First-principles data

[scalar-relativistic r2SCAN] neutral Cd atom interacting with a neutral W atom in vacuum, for the lowest-energy unrestricted determinant found: expectation value of S² (0.9 Å apart) = 2.02, expectation value of S² (1 Å apart) = 2.02, expectation value of S² (1.1 Å apart) = 6.01, expectation value of S² (1.2 Å apart) = 6.01, expectation value of S² (1.3 Å apart) = 6.00, expectation value of S² (1.4 Å apart) = 6.01
[scalar-relativistic r2SCAN] an isolated pair of neutral Os and Pt atoms, lowest electronic state found, spin-unrestricted: expectation value of S² (1.6 Å apart) = 0.00, expectation value of S² (1.8 Å apart) = 6.03, expectation value of S² (2 Å apart) = 6.04, expectation value of S² (2.2 Å apart) = 6.04
[scalar-relativistic r2SCAN] Cs + Cs system (two neutral atoms in free space), for the lowest-energy unrestricted determinant found: expectation value of S² (1.4 Å apart) = 2.01, expectation value of S² (1.5 Å apart) = 6.01, expectation value of S² (1.6 Å apart) = 6.01, expectation value of S² (1.8 Å apart) = 0.00, expectation value of S² (2 Å apart) = 0.00, expectation value of S² (2.2 Å apart) = 0.00
[scalar-relativistic r2SCAN] an isolated pair of neutral N and Kr atoms, lowest electronic state found, spin-unrestricted: expectation value of S² (2.6 Å apart) = 3.76, expectation value of S² (2.8 Å apart) = 3.76, expectation value of S² (3 Å apart) = 3.75, expectation value of S² (3.25 Å apart) = 3.75
[scalar-relativistic r2SCAN] an isolated pair of neutral Y and Mo atoms, lowest electronic state found, spin-unrestricted: expectation value of S² (1.3 Å apart) = 0.75, expectation value of S² (1.4 Å apart) = 0.75, expectation value of S² (1.5 Å apart) = 0.75, expectation value of S² (1.6 Å apart) = 0.75, expectation value of S² (1.8 Å apart) = 3.78, expectation value of S² (2 Å apart) = 3.87
[scalar-relativistic r2SCAN] neutral C atom interacting with a neutral Ga atom in vacuum, for the lowest-energy unrestricted determinant found: expectation value of S² (0.125 Å apart) = 0.75, expectation value of S² (0.15 Å apart) = 0.75, expectation value of S² (0.2 Å apart) = 0.75, expectation value of S² (0.25 Å apart) = 0.75, expectation value of S² (0.3 Å apart) = 0.75, expectation value of S² (0.35 Å apart) = 0.75
[scalar-relativistic r2SCAN] neutral Ne atom interacting with a neutral Ti atom in vacuum, for the lowest-energy unrestricted determinant found: expectation value of S² (2.6 Å apart) = 6.00, expectation value of S² (2.8 Å apart) = 6.00
[scalar-relativistic r2SCAN] neutral I atom interacting with a neutral Hg atom in vacuum, for the lowest-energy unrestricted determinant found: expectation value of S² (1.5 Å apart) = 0.75, expectation value of S² (1.6 Å apart) = 0.76, expectation value of S² (1.8 Å apart) = 0.76, expectation value of S² (2 Å apart) = 0.76, expectation value of S² (2.2 Å apart) = 0.76, expectation value of S² (2.4 Å apart) = 0.76
[scalar-relativistic r2SCAN] neutral Ca atom interacting with a neutral Mn atom in vacuum, for the lowest-energy unrestricted determinant found: expectation value of S² (1.8 Å apart) = 4.07, expectation value of S² (2 Å apart) = 4.43, expectation value of S² (2.2 Å apart) = 4.83, expectation value of S² (2.4 Å apart) = 9.11, expectation value of S² (2.6 Å apart) = 9.23, expectation value of S² (2.8 Å apart) = 9.32
[scalar-relativistic r2SCAN] neutral Be atom interacting with a neutral Te atom in vacuum, for the lowest-energy unrestricted determinant found: expectation value of S² (0.9 Å apart) = 0.00, expectation value of S² (1 Å apart) = 0.00, expectation value of S² (1.1 Å apart) = 0.00, expectation value of S² (1.2 Å apart) = 0.00, expectation value of S² (1.3 Å apart) = 0.00, expectation value of S² (1.4 Å apart) = 0.00
[scalar-relativistic r2SCAN] neutral Zr atom interacting with a neutral Ba atom in vacuum, for the lowest-energy unrestricted determinant found: expectation value of S² (1.4 Å apart) = 6.01, expectation value of S² (1.5 Å apart) = 6.01, expectation value of S² (1.6 Å apart) = 6.01, expectation value of S² (1.8 Å apart) = 6.02, expectation value of S² (2 Å apart) = 6.04, expectation value of S² (2.2 Å apart) = 12.01
[scalar-relativistic r2SCAN] neutral He atom interacting with a neutral Co atom in vacuum, for the lowest-energy unrestricted determinant found: expectation value of S² (0.6 Å apart) = 0.75, expectation value of S² (0.7 Å apart) = 0.75, expectation value of S² (0.8 Å apart) = 0.76, expectation value of S² (0.9 Å apart) = 0.77, expectation value of S² (1 Å apart) = 0.83, expectation value of S² (1.1 Å apart) = 0.99
[scalar-relativistic r2SCAN] neutral N atom interacting with a neutral Sr atom in vacuum, for the lowest-energy unrestricted determinant found: expectation value of S² (1.6 Å apart) = 0.76, expectation value of S² (1.8 Å apart) = 0.76, expectation value of S² (2 Å apart) = 0.76
[scalar-relativistic r2SCAN] neutral Al atom interacting with a neutral Sn atom in vacuum, for the lowest-energy unrestricted determinant found: expectation value of S² (1.2 Å apart) = 0.76, expectation value of S² (1.3 Å apart) = 0.76, expectation value of S² (1.4 Å apart) = 0.76, expectation value of S² (1.5 Å apart) = 0.77, expectation value of S² (1.6 Å apart) = 0.77, expectation value of S² (1.8 Å apart) = 0.77
[scalar-relativistic r2SCAN] an isolated pair of neutral Xe and Hf atoms, lowest electronic state found, spin-unrestricted: expectation value of S² (2.6 Å apart) = 2.10, expectation value of S² (2.8 Å apart) = 2.11, expectation value of S² (3 Å apart) = 2.12, expectation value of S² (3.25 Å apart) = 2.12, expectation value of S² (3.5 Å apart) = 2.13
[scalar-relativistic r2SCAN] neutral Ca atom interacting with a neutral Tc atom in vacuum, for the lowest-energy unrestricted determinant found: expectation value of S² (2 Å apart) = 3.96, expectation value of S² (2.2 Å apart) = 4.11
[scalar-relativistic r2SCAN] neutral Tc atom interacting with a neutral I atom in vacuum, for the lowest-energy unrestricted determinant found: expectation value of S² (1.4 Å apart) = 0.00, expectation value of S² (1.5 Å apart) = 2.01, expectation value of S² (1.6 Å apart) = 2.01, expectation value of S² (1.8 Å apart) = 6.03, expectation value of S² (2 Å apart) = 6.04, expectation value of S² (2.2 Å apart) = 6.03
[scalar-relativistic r2SCAN] neutral C atom interacting with a neutral Se atom in vacuum, for the lowest-energy unrestricted determinant found: expectation value of S² (0.4 Å apart) = 2.00, expectation value of S² (0.45 Å apart) = 2.00, expectation value of S² (0.5 Å apart) = 2.00, expectation value of S² (0.6 Å apart) = 2.00, expectation value of S² (0.7 Å apart) = 2.00, expectation value of S² (0.8 Å apart) = 0.00
[scalar-relativistic r2SCAN] an isolated pair of neutral Rb and Ag atoms, lowest electronic state found, spin-unrestricted: expectation value of S² (1.3 Å apart) = 0.00, expectation value of S² (1.4 Å apart) = 0.00, expectation value of S² (1.5 Å apart) = 0.00, expectation value of S² (1.6 Å apart) = 0.00, expectation value of S² (1.8 Å apart) = 0.00, expectation value of S² (2 Å apart) = 0.00
[scalar-relativistic r2SCAN] neutral Ne atom interacting with a neutral Fe atom in vacuum, for the lowest-energy unrestricted determinant found: expectation value of S² (2.8 Å apart) = 6.02
[scalar-relativistic r2SCAN] neutral Se atom interacting with a neutral Ba atom in vacuum, for the lowest-energy unrestricted determinant found: expectation value of S² (0.3 Å apart) = 2.01, expectation value of S² (0.35 Å apart) = 2.01, expectation value of S² (0.4 Å apart) = 0.00, expectation value of S² (0.45 Å apart) = 0.00, expectation value of S² (0.5 Å apart) = 2.00, expectation value of S² (0.6 Å apart) = 12.01
[scalar-relativistic r2SCAN] neutral I atom interacting with a neutral Os atom in vacuum, for the lowest-energy unrestricted determinant found: expectation value of S² (0.9 Å apart) = 0.76, expectation value of S² (1 Å apart) = 0.75, expectation value of S² (1.1 Å apart) = 0.76, expectation value of S² (1.2 Å apart) = 3.76, expectation value of S² (1.3 Å apart) = 3.76, expectation value of S² (1.4 Å apart) = 0.76
[scalar-relativistic r2SCAN] neutral As atom interacting with a neutral Os atom in vacuum, for the lowest-energy unrestricted determinant found: expectation value of S² (0.8 Å apart) = 0.76, expectation value of S² (0.9 Å apart) = 0.76, expectation value of S² (1 Å apart) = 0.76, expectation value of S² (1.1 Å apart) = 0.75, expectation value of S² (1.2 Å apart) = 0.75, expectation value of S² (1.3 Å apart) = 0.76
[scalar-relativistic r2SCAN] neutral Ga atom interacting with a neutral Hf atom in vacuum, for the lowest-energy unrestricted determinant found: expectation value of S² (0.35 Å apart) = 3.76, expectation value of S² (0.4 Å apart) = 0.76, expectation value of S² (0.45 Å apart) = 0.75, expectation value of S² (0.5 Å apart) = 0.76, expectation value of S² (0.6 Å apart) = 3.76, expectation value of S² (0.7 Å apart) = 3.76